DFT results

formula; space group; method; spin splitting of the valence band [meV]; conduction-band spin splitting Δ_c [meV]
C18H16BrFO2; P1; r2SCAN+SOC; 1; 0.00